First-principles data

| formula | space group | theory | computed electronic band gap [eV] | measured |
|---|---|---|---|---|
| InAsSe3 | R3m | r2SCAN+rVV10 | 0.80 | - |
| Ca2YC6 | C2/m | r2SCAN meta-GGA | 0.00 | - |
| chalcopyrite CdGeP2 | I-42d | HSE06 hybrid DFT | 1.67 | band gap = 1.72 eV (chalcopyrite) |
| Lu2W2O9 | Cmce | r2SCANh | 4.68 | - |